Computed values

Formula & System & Functional & Remark & Final-state energy relative to the isolated neutral dangling bond and gas-phase H$_2$ [eV] \\
\hline
Si DB backed by three O atoms near the Si(001)/SiO$_2$ interface & 3.1 Å into the amorphous SiO2 from interface 1, total charge 0, reaction: Si• + H2 → Si-H + H & r2SCAN meta-GGA & one path at one site in one model; an end point may not be fully relaxed; the products have a lower arrangement; the same calculation in HSE06 missed its lab check & 0.31 \\